Computed values

We ran r2SCAN+rVV10 on Sr5Ga6O14 [P21/c] and found that its bulk modulus is 100 GPa.